According to r²SCAN+rVV10, SrTeS3 in Pna21 has an electron effective mass m* of 0.67 m0.

According to r2SCAN meta-GGA, Ti₃WRh₂ in P4/mmm has a PDOS(E_F) of titanium 3d orbitals per eV per atom of Ti of 0.56, a PDOS(E_F) of tungsten 5d orbitals per eV per atom of W of 0.62 and a PDOS(E_F) of rhodium 4d orbitals per eV per atom of Rh of 0.40.

At the r²SCAN+rVV10 shifted to the HSE06 gap level, LaSb3Te6 in P21/m shows a n_∞ of 4.17, a high-frequency dielectric constant of 17.4, an index of refraction at 589 nm of 4.99, a static electronic birefringence of 0.143, a birefringence at 589 nm of 0.328 and a direct absorption edge (α = 1 μm⁻¹) of 1.06 eV.

According to r2SCAN meta-GGA, CaZnTeO₅ in C2/c has a calculated volume deformation potential of the minimum direct band gap of -5.59 eV and an incompressibility K of 75.9 GPa.

At the r2SCAN meta-GGA level, YZrAs2 in P4/mmm shows a ⟨ε_2^inter⟩ (800–2500 nm) of 7.2.

According to r2SCAN meta-GGA, Y₃CuGa₃Si₂ in P6̄2m has a density of states at the Fermi level of 0.35 per eV per atom.

At the r²SCAN+U level, Ca2NiSbO6 in P-1 shows a hole effective mass m_h* at 11° to the [110] axis of 0.59 m0, a hole effective mass m_h* at 14° to the [11̄0] axis of 2.5 m0 and a valence-band hole effective mass at an angle of 13° to the reciprocal axis c* of 2.9 m0.

At the r2SCAN meta-GGA level, Nb₅WMo₆ in Immm shows a minimum niobium–molybdenum bond distance d_min of 2.76 Å and a minimum tungsten–molybdenum bond distance d_min of 2.76 Å.